Computed values

r2SCAN predicts that Sc6Rh5Ge (Immm) has a 400–700 nm absorption cross section per volume of a sphere in water in the small-particle limit of 22 μm²/μm³ and a 700–1350 nm absorption cross section per volume of a sphere in water in the small-particle limit of 5.8 μm²/μm³.
r2SCAN gives LaNi3Ir2 (Cmmm, #65) a 400–700 nm absorption cross section per volume of a sphere in water in the small-particle limit of 13 μm²/μm³ and a 700–1350 nm absorption cross section per volume of a sphere in water in the small-particle limit of 3.4 μm²/μm³.